DFT results

[PBEsol] MnPt6Zn [P4/mmm]: total magnetic moment per atom = 0.49 μ_B/atom
[GW (G0W0 from PBEsol)] Ca2B2SiO7 [P-421m], -1% uniaxial strain along [100]: theoretical smallest direct gap = 8.486 eV